{"compound": "rutile-type vanadium difluoride", "method": "r2SCAN+U", "me* in the ab plane [m_0]": 0.60, "electron effective mass along [001] [m_0]": 0.56}
{"compound": "C10H22Br2N4O2", "space_group": "P-1", "method": "r2SCAN+rVV10", "effective mass of electrons at an angle of 10° to the crystallographic c axis [m_0]": 3.0, "electron eff. mass (17° off the (100) normal) [m_0]": 5.1, "electron effective mass perpendicular to the ac plane [m_0]": 49}